DFT results

SrCaBr4 [P2/m] | r²SCAN+rVV10 | theoretical E_g (1L): 5.60 eV | theoretical monolayer direct band gap: 5.66 eV
gallium(III) telluride [C2/m, No. 12] | HSE06 | theoretical E_g (1L): 0.77 eV
FrCoP [C2/m, No. 12] | r²SCAN+rVV10 | theoretical E_g (1L): 0.00 eV
Sn2SeI2 [R-3m, No. 166] | HSE06 | theoretical E_g (1L): 1.43 eV
ZrTe2S [P21/m] | r²SCAN+rVV10 | theoretical E_g (1L): 0.00 eV
thulium nitrate [P2_1/c, No. 14] | r²SCAN+rVV10 (remark: 4f levels left out) | theoretical E_g (1L): 3.91 eV
BaV2F12 [C2, No. 5] | r²SCAN+rVV10 | theoretical E_g (1L): 3.50 eV
Mn2PdO6 [P-31m, No. 162] | r²SCAN+U+rVV10 | theoretical E_g (1L): 2.38 eV | theoretical monolayer direct band gap: 2.58 eV
C2H8Li2N10O3 [P-1, No. 2] | HSE06 | theoretical E_g (1L): 5.31 eV
BaFe2Cl8 [C2/c, No. 15] | HSE06 | theoretical E_g (1L): 3.78 eV
Mn3GeCl8 [R-3m, No. 166] | HSE06 | theoretical E_g (1L): 4.34 eV
gallium selenide [R3m, No. 160] | HSE06 | theoretical E_g (1L): 2.97 eV
Bi3TeBr7 [P3m1, No. 156] | HSE06 | theoretical E_g (1L): 2.91 eV
HfTeS4 [C2/m, No. 12] | HSE06 | theoretical E_g (1L): 1.78 eV
KNbH2Cl8 [P-1] | HSE06 | theoretical E_g (1L): 3.55 eV
ZrSe2I2 [C2/m, No. 12] | HSE06 | theoretical E_g (1L): 2.19 eV
barium perrhenate [P-3m1, No. 164] | HSE06 | theoretical E_g (1L): 5.95 eV
MgInF3 [C2/m, No. 12] | HSE06 | theoretical E_g (1L): 3.80 eV
barium tetrachloroaluminate [P2/c, No. 13] | r²SCAN+rVV10 | theoretical E_g (1L): 6.37 eV
CH5MnO4P [Pnma, No. 62] | HSE06 | theoretical E_g (1L): 4.88 eV
InSb2Se [C2/m, No. 12] | HSE06 | theoretical E_g (1L): 1.21 eV
NiTeSe [Cm, No. 8] | r²SCAN+rVV10 | theoretical E_g (1L): 0.00 eV
Na2OsCl6 [R-3, No. 148] | HSE06 | theoretical E_g (1L): 1.72 eV
Cu2MoS4 [P-42m] | HSE06 | theoretical E_g (1L): 2.09 eV